Computed values

Formula  Space group  Method  Remark  Magnetic moment [μB/atom]
LaO<sub>19</sub>Pa<sub>7</sub>  R3m, no. 160  HSEsol  -  0.0
ordered CdSe<sub>0.75</sub>S<sub>0.25</sub>  P-43m, no. 215  r2SCAN  -  0.0
Al<sub>2</sub>Ga<sub>3</sub>La<sub>2</sub>NdO<sub>12</sub>  I4<sub>1</sub>/acd, no. 142  r2SCAN  4f moments left out  0.0
MoNa<sub>3</sub>Nb<sub>3</sub>Te<sub>8</sub>  P6<sub>3</sub>/mmc, no. 194  r2SCAN+rVV10  -  0.0
LiGaAl2SnAs4  R3m  r2SCAN  -  0.0
BaPt<sub>5</sub>Si  P4/mmm, no. 123  PBEsol  -  0.0
HfRuTa<sub>4</sub>  P4mm, no. 99  r2SCAN  -  0.0
Ca2SnSiO4I2  P-1  r2SCAN+rVV10  -  0.0